{"formula": "InGaZnO4 in the amorphous state", "case": "Zn atom (bonded to 4 O; 3.98 Å from the defect) at interstitial H (charge -1; as H on metal; nearest metals Ga at 1.7 Å, Zn at 1.7 Å, Zn at 2.8 Å, Ga at 3.1 Å and Zn at 3.2 Å)", "xc": "LAK on r2SCAN geometries", "remark": "such values missed their lab check; a learned potential made the glass; usually not the lowest form at this charge", "⁶⁷Zn quadrupole coupling C_Q (eQV_zz/h) [MHz]": -17.6}